LaHI<sub>2</sub> in R3m, No. 160 was studied in r2SCAN+rVV10, where its average in-plane m<sub>e</sub>* equals 1.81 m0.
3R-GaSe was studied in r2SCAN+D4, where its average in-plane m<sub>e</sub>* equals 0.20 m0.